Calculated properties

PbHgSeTe in R3m, No. 160, at 2 gigapascals; DFT (PBEsol); mean atomic volume: 26.7 Å3/atom
HfMoSi2 in Pmm2, No. 25; DFT-LDA; wavenumber of the lowest-lying optical phonon at the Brillouin zone centre (negative if imaginary): 145.4 cm⁻¹
TiSn2SiO8 in P3m1, No. 156; PBE+U; average electron effective mass: 0.77 m_e
TlZnCoF6 in P-31c, No. 163; r2SCAN meta-GGA; net spin moment: 0.00 μB/atom
hafnium germanate (HfGeO4) in P-421m, No. 113; r2SCAN meta-GGA; formation energy: -2.80 eV per atom
GdPt2AgZn2 in Imm2, No. 44, biaxially strained by +1.2% in the (001) plane; DFT (PBE); mean density of states in a window of roughly ±0.2 eV centred on EF: 0.417 states/eV per atom; spin polarisation near the Fermi level: -12.58 %; largest single-site spin moment (m_max): 6.803 μB; strain-induced change in total energy: 2.590 meV atom⁻¹; mean in-plane stress (negative in compression): 2.049 GPa
LiZnP in F-43m, +2% biaxial strain in the (001) plane, other dimensions held; HSE06@PBE; calculated energy band gap: 1.90 eV; vs experiment: unstrained LiZnP (half-Heusler, F-43m): band gap 2.04 eV
CdCl2 in R-3m, +0.75% biaxial strain in the (0001) plane; rev-vdW-DF2; wavenumber of the lowest-lying optical phonon at the Brillouin zone centre (negative if imaginary): 127.0 cm⁻¹
CuH4CoO4 in P-1, No. 2; rVV10; D_calc: 3.817 g/cm3; average distance from each atom to its closest neighbor: 1.188 angstrom; lattice parameter a: 3.302 angstrom; b lattice parameter: 4.613 angstrom; unit cell dimension c: 5.499 angstrom; mean distance between the cobalt site and the 6 closest atoms: 2.120 angstrom
CdMnS2 in P3m1, No. 156; DFT (PBEsol) (remark: not the ground state); D_calc: 4.188 g/cm3; average distance from each atom to its closest neighbor: 2.419 angstrom; lattice parameter a: 4.031 angstrom; unit cell dimension c: 6.524 angstrom; mean distance between the sulfur site and the 4 closest atoms: 2.463 angstrom
calcium zirconium trioxide (CaZrO3) in R-3, No. 148; DFT (PBE); average electron effective mass: 1.92 m_e
Mg2CdZnO4 in Pm, No. 6, biaxially strained by -0.8% in the (001) plane; DFT (PBE); strain-induced change in total energy: 0.885 meV atom⁻¹; mean in-plane stress (negative in compression): -1.196 GPa
TaNbC2 in R-3m, No. 166; DFT (PBEsol); lattice parameter a: 3.142 angstrom; unit cell dimension c: 15.41 angstrom; D_calc: 11.26 g/cm3; average distance from each atom to its closest neighbor: 2.217 angstrom
BiSbSe3, sheet, +2% biaxial strain in its plane; DFT (PBEsol) (remark: without LO-TO splitting); highest-frequency Γ mode without LO–TO splitting: 190 cm⁻¹
Fe2Co3Ni3 in P-4m2, No. 115, biaxially strained by -1% in the (001) plane; DFT (PBE); mean density of states in a window of roughly ±0.2 eV centred on EF: 0.797 states/eV per atom; spin polarisation near the Fermi level: -58.03 %; largest single-site spin moment (m_max): 2.748 μB; strain-induced change in total energy: 1.946 meV atom⁻¹; mean in-plane stress (negative in compression): -2.559 GPa
GeSiN2O in Cc, No. 9; rev-vdW-DF2 (remark: doubtful: it includes the strain energy of another functional's geometry); formation energy: -1.15 eV per atom